DFT results

Crystal & Case & Functional & Remark & Thermodynamic charge transition level ε(+1/0) referenced to the In$_{0.5}$Ga$_{0.5}$As valence band maximum [eV] \\
\hline
O vacancy with added Cl near the Al$_2$O$_3$/As-terminated In$_{0.5}$Ga$_{0.5}$As(001) interface & 1.0 Å into amorphous Al$_2$O$_3$ from interface 1, the upper As-terminated In$_{0.5}$Ga$_{0.5}$As(001) face against Al$_2$O$_3$ & HSE06 & one site in one model; one charge is only metastable; the glass itself may hold the carrier; this method missed its lab check & 0.88 \\